First-principles data

At the PBEsol level, the (110) surface of MnFeNi (space group I4mm) (8.6 Å film) (remark: doubtful) shows a magnetization M of 1.61 μB/atom.